Calculated properties

Sr4RhCu3 (space group Pmm2) by r²SCAN → unscreened plasma energy of free electrons 3.14 eV, least unscreened plasma energy over polarisations 2.22 eV, lowest plasmon 6.53 eV, plasmonic quality −ε1/ε2 at 633 nm 0.27, sunlight absorbed by an opaque piece 45 %, daylight through a 10 nm film 39 %